formula  system  functional  remark  ΔEB^initial(Zn 2p) vs. the same atom without the defect [eV]  screening part of the defect-induced Zn 2p core-level shift (same atom, with vs. without the defect) [eV]
amorphous Al2O3 on amorphous InGaZn4O7  Zn atom (bonded to 3 O at 1.97 to 2.09 Å and 1 C at 2.04 Å; bonded to the added C; 3.8 Å into the amorphous InGaZn4O7 from the interface) at C on O's site with added H (charge 0; spin moment 1 μB; 1.4 Å into the amorphous InGaZn4O7 from the interface) in a stack  PBEsol ΔSCF on HSE06 geometries  atoms' shifts narrowly missed their lab check; one small model of the interface; includes a wider rearrangement of the stack; a lower structure may be missing  0.46  -0.38